With r2SCAN meta-GGA, we obtain for Y2SiSe [C2/c] an average Bader charge of Y of 1.76 e, an average Bader charge of Si of -2.05 e and an average Bader charge of Se of -1.47 e.

Calculations on lanthanum thorium oxide (La2Th5O13) [R3m, #160] with r2SCAN meta-GGA yield an average Bader charge of La of 2.08 e, an average Bader charge of Th of 2.77 e and an average Bader charge of O of -1.39 e.

With r2SCAN meta-GGA, we obtain for 1T-LiTiS2 [P-3m1] an average Bader charge of Li of 0.90 e, an average Bader charge of Ti of 1.71 e and an average Bader charge of S of -1.30 e.

With r2SCAN+rVV10, we obtain for cesium hexachloroselenate [Fm-3m, #225] an average Bader charge of Cs of 0.88 e, an average Bader charge of Se of 1.27 e and an average Bader charge of Cl of -0.50 e.

With r2SCAN meta-GGA, we obtain for barylite-2O BaBe2Si2O7 an average Bader charge of Ba of 1.69 e, an average Bader charge of Be of 1.76 e, an average Bader charge of Si of 3.32 e and an average Bader charge of O of -1.69 e.

With r2SCAN meta-GGA, we obtain for titanium iron silicide (TiFeSi) [Amm2, #38] an average Bader charge of Ti of 1.38 e, an average Bader charge of Fe of -0.33 e and an average Bader charge of Si of -1.05 e.

Calculations on ZrZn2Ga [P4/mmm] with r2SCAN meta-GGA yield an average Bader charge of Zr of 1.32 e, an average Bader charge of Zn of -0.36 e and an average Bader charge of Ga of -0.61 e.

Calculations on intermetallic ZrTiPd [I4mm, #107] with r2SCAN meta-GGA yield an average Bader charge of Zr of 0.56 e, an average Bader charge of Ti of 0.92 e and an average Bader charge of Pd of -1.48 e.

With r2SCAN meta-GGA, we obtain for intermetallic Zr2TiIn2 [C2/m, #12] an average Bader charge of Zr of 0.69 e, an average Bader charge of Ti of 0.63 e and an average Bader charge of In of -1.00 e.

With r2SCAN+rVV10, we obtain for C17H8Fe2O5 [P-1, #2] an average Bader charge of Fe of 0.83 e, an average Bader charge of H of 0.09 e, an average Bader charge of C of 0.21 e and an average Bader charge of O of -1.21 e.

With r2SCAN+U, we obtain for manganese iron fluoride (MnFeF4) [P21/c, #14] an average Bader charge of Mn of 1.66 e, an average Bader charge of Fe of 1.61 e and an average Bader charge of F of -0.82 e.

With r2SCAN+rVV10, we obtain for C16H20O2 [P-1, #2] an average Bader charge of C of 0.11 e, an average Bader charge of H of 0.03 e and an average Bader charge of O of -1.17 e.

Calculations on intermetallic Mg6In2Sn [P42/mnm, #136] with r2SCAN meta-GGA yield an average Bader charge of Mg of 1.06 e, an average Bader charge of In of -2.29 e and an average Bader charge of Sn of -1.78 e.

With r2SCAN meta-GGA, we obtain for intermetallic LiAcMgPt2 [I-4m2, #119] an average Bader charge of Li of 0.85 e, an average Bader charge of Ac of 1.73 e, an average Bader charge of Mg of 1.49 e and an average Bader charge of Pt of -2.04 e.

Calculations on intermetallic In5Bi2 [C2/m, #12] with r2SCAN+rVV10 yield an average Bader charge of In of 0.15 e and an average Bader charge of Bi of -0.38 e.

Calculations on Ba2SnSbSe5 [Cmc21, #36] with r2SCAN+rVV10 yield an average Bader charge of Ba of 1.47 e, an average Bader charge of Sn of 1.05 e, an average Bader charge of Sb of 0.93 e and an average Bader charge of Se of -0.99 e.

With r2SCAN meta-GGA, we obtain for YScRuIr [F-43m] an average Bader charge of Y of 1.58 e, an average Bader charge of Sc of 1.57 e, an average Bader charge of Ru of -1.22 e and an average Bader charge of Ir of -1.93 e.

With r2SCAN meta-GGA, we obtain for sodium copper scandium chloride (NaCuScCl5) [C2/c, #15] an average Bader charge of Na of 0.91 e, an average Bader charge of Cu of 0.70 e, an average Bader charge of Sc of 2.00 e and an average Bader charge of Cl of -0.72 e.

Calculations on cesium sodium copper fluoride (Cs3Na2CuF9) [P-3m1, #164] with r2SCAN meta-GGA yield an average Bader charge of Cs of 0.92 e, an average Bader charge of Na of 0.91 e, an average Bader charge of Cu of 1.76 e and an average Bader charge of F of -0.70 e.

With r2SCAN+rVV10, we obtain for Ba4BiP [P4/mmm] an average Bader charge of Ba of 1.08 e, an average Bader charge of Bi of -2.13 e and an average Bader charge of P of -2.07 e.

With r2SCAN+U, we obtain for NaLi2Ni(CO3)(PO4) [P21, #4] an average Bader charge of Na of 0.89 e, an average Bader charge of Li of 0.91 e, an average Bader charge of Ni of 1.38 e, an average Bader charge of C of 2.35 e, an average Bader charge of P of 3.87 e and an average Bader charge of O of -1.47 e.

With r2SCAN+U+rVV10, we obtain for MoBr2Cl [Pmmn, #59] an average Bader charge of Mo of 1.58 e, an average Bader charge of Br of -0.50 e and an average Bader charge of Cl of -0.58 e.

Calculations on SmSF [P4/nmm, #129] with r2SCAN meta-GGA yield an average Bader charge of Sm of 2.12 e, an average Bader charge of S of -1.28 e and an average Bader charge of F of -0.84 e.

With r2SCAN meta-GGA, we obtain for titanium manganese cobalt silicide (TiMnCoSi) [F-43m, #216] an average Bader charge of Ti of 1.32 e, an average Bader charge of Mn of -0.28 e, an average Bader charge of Co of -0.76 e and an average Bader charge of Si of -0.28 e.